First-principles data

crystal & space group & theory & theoretical density [g cm⁻³] & E$_{hull}$ (compound itself excluded from the hull) [meV per atom] & cohesive energy per atom [eV per atom] & D(E$_F$) [per eV per atom] \\
\hline
tetragonal NbCuSi$_2$ & P4/nmm, no. 129 & DFT-r2SCAN & 6.33 & -36 & 5.36 & 0.16 \\